First-principles data

At the r²SCAN level, Pu2C3 (plutonium carbide) (space group No. 220) shows a reflectance (450 nm) of 39 %, a reflectance (550 nm) of 43 %, a reflectance (633 nm) of 48 % and a reflectance (650 nm) of 48 %.
According to r²SCAN, Ni20Sn3B6 (nickel tin boride) (space group No. 225) has a reflectance (450 nm) of 45 %, a reflectance (550 nm) of 48 %, a reflectance (633 nm) of 54 % and a reflectance (650 nm) of 55 %.
According to r²SCAN, Ca4IrIn intermetallic (space group No. 15) has a reflectance (450 nm) of 42 %, a reflectance (550 nm) of 53 %, a reflectance (633 nm) of 62 % and a reflectance (650 nm) of 62 %.
At the r2SCAN+rVV10 level, Eu3InO (space group Pm-3m) shows a reflectance (450 nm) of 43 %, a reflectance (550 nm) of 47 %, a reflectance (633 nm) of 41 % and a reflectance (650 nm) of 40 %.
At the r²SCAN level, Mg4PtSi2 (space group R-3m) shows a reflectance (450 nm) of 45 %, a reflectance (550 nm) of 41 %, a reflectance (633 nm) of 36 % and a reflectance (650 nm) of 36 %.
According to r²SCAN, BaMg2IrGe (barium magnesium iridium germanide) (space group No. 123) has a reflectance (450 nm) of 42 %, a reflectance (550 nm) of 42 %, a reflectance (633 nm) of 41 % and a reflectance (650 nm) of 41 %.
According to r²SCAN, ZrTa3C4 (space group Pm-3m) has a reflectance (450 nm) of 26 %, a reflectance (550 nm) of 37 %, a reflectance (633 nm) of 58 % and a reflectance (650 nm) of 62 %.
At the r²SCAN level, YAg7Al5 intermetallic (space group No. 44) shows a reflectance (450 nm) of 60 %, a reflectance (550 nm) of 61 %, a reflectance (633 nm) of 61 % and a reflectance (650 nm) of 61 %.
At the r²SCAN level, Ba2 Ge3 Pd4 Sb1 (space group No. 115) shows a reflectance (450 nm) of 34 %, a reflectance (550 nm) of 59 %, a reflectance (633 nm) of 63 % and a reflectance (650 nm) of 63 %.
At the r²SCAN level, Li2BaCu2P2 (space group R-3m) shows a reflectance (450 nm) of 30 %, a reflectance (550 nm) of 33 %, a reflectance (633 nm) of 33 % and a reflectance (650 nm) of 32 %.
According to r²SCAN, YCo6Sn6 intermetallic (space group No. 191) has a reflectance (450 nm) of 47 %, a reflectance (550 nm) of 51 %, a reflectance (633 nm) of 49 % and a reflectance (650 nm) of 49 %.
At the r²SCAN level, Mg3Pt2Cu intermetallic (space group No. 65) shows a reflectance (450 nm) of 64 %, a reflectance (550 nm) of 70 %, a reflectance (633 nm) of 73 % and a reflectance (650 nm) of 74 %.
At the r²SCAN level, FeRuIrGe (iron ruthenium iridium germanide) (space group No. 216) shows a reflectance (450 nm) of 56 %, a reflectance (550 nm) of 54 %, a reflectance (633 nm) of 54 % and a reflectance (650 nm) of 54 %.
At the r2SCAN+rVV10 level, As1 Ba1 N1 Sr2 (space group No. 123) shows a reflectance (450 nm) of 31 %, a reflectance (550 nm) of 30 %, a reflectance (633 nm) of 30 % and a reflectance (650 nm) of 30 %.
At the r²SCAN level, Sr3Ag2Au4 intermetallic (space group No. 12) shows a reflectance (450 nm) of 51 %, a reflectance (550 nm) of 56 %, a reflectance (633 nm) of 50 % and a reflectance (650 nm) of 49 %.
According to r2SCAN+rVV10, YMg2Bi2 intermetallic (space group No. 164) has a reflectance (450 nm) of 39 %, a reflectance (550 nm) of 40 %, a reflectance (633 nm) of 39 % and a reflectance (650 nm) of 39 %.